Computed values

formula & symmetry & method & plasma frequency [eV] & rms Fermi velocity [×10⁵ m/s] & resistivity times mean free path [×10⁻¹⁶ Ω m²] & lowest plasma frequency [eV] & highest plasma frequency [eV] & resistivity times mean free path along best axis [×10⁻¹⁶ Ω m²] \\
\hline
Ga$_2$AuMg$_8$ & C2/m & r2SCAN & 5.19 & 8.18 & 15.7 & 5.04 & 5.45 & 14.6 \\
La2PtZn2 & C2/m & r2SCAN & 3.21 & 3.40 & 17.7 & 2.59 & 3.64 & 14.1 \\
Rh$_2$MnSc & P4/mmm & r2SCAN & 4.93 & 6.35 & 13.5 & 4.85 & 4.97 & 13.1 \\
Ti$_3$ZrSe$_6$ & R$\bar{3}$ & r2SCAN & 1.05 & 1.48 & 70.8 & 1.05 & 1.06 & 70.3 \\
InLa$_6$Sb$_2$Te$_3$ & C2/m & r2SCAN+rVV10 & 2.30 & 4.25 & 42.4 & 2.05 & 2.45 & 38.2 \\
In$_5$Cu$_2$Y & Immm & r2SCAN & 4.89 & 8.59 & 18.5 & 4.16 & 5.49 & 15.2 \\
SrAuBi2 & Cmcm & r2SCAN+rVV10 & 2.70 & 5.23 & 38.8 & 1.68 & 3.16 & 30.0 \\
NbSnS$_2$ & P6$_3$/mmc & r2SCAN & 4.25 & 7.52 & 24.3 & 2.20 & 4.97 & 18.3 \\